BaPtS2 (space group Cmcm), temperature: 300 / Boltzmann equation in PET-MAD (on a structure that the potential relaxed and DFT didn't) / phonon mean free path at which the normalized cumulative κ$_L$ reaches 0.5 (BTE with an MLFF, T = 300 K) 7.3 nm